First-principles data

TlErS2 in R-3m by MACE-MPA-0 (machine-learned potential) -> formation energy -1.50 eV per atom
Al3Ni2Ru3Ti2 in P4mm by GGA-PBEsol -> formation energy -0.68 eV per atom
Pt9CrSc2 in P4/mmm by GGA-PBEsol -> formation energy -0.77 eV per atom
Mg2HfZrRh2Ga2 in P-4m2 by GGA-PBEsol -> formation energy -0.50 eV per atom
Al3Co3Nb2 in P4mm by MACE-MPA-0 (machine-learned potential) -> formation energy -0.26 eV per atom
Pt7Sc in Fm-3m by GGA-PBEsol -> formation energy -0.52 eV per atom
Al4Ga2Sb5P in P3m1 by DFT-LDA -> formation energy -0.16 eV per atom
Mn2Hf7 in C2/m by TM (remark: doubtful: it includes the strain energy of another functional's geometry) -> formation energy -0.06 eV per atom
In2Te2S3 in C2/m by rev-vdW-DF2 -> formation energy -0.31 eV per atom
Cu2CaSrAs2 in P-3m1 by rMS-RPBEl -> formation energy -0.80 eV per atom
Fe4PtZr5 in P4/mmm, FM ordering by rMS-RPBEl (remark: doubtful) -> formation energy -0.37 eV per atom
C16H8Se3 in P212121 by r²SCAN+D3(BJ) -> formation energy 0.10 eV per atom
RuW5Ti6 in Immm by GGA-PBEsol -> formation energy -0.06 eV per atom
Zn4SSe3 in Pmn21 by HSE -> formation energy -0.88 eV per atom
Sb2GaP2As in I4mm by r²SCAN -> formation energy 0.09 eV per atom
AuCs2Sb in Cmcm by r²SCAN -> formation energy -0.64 eV per atom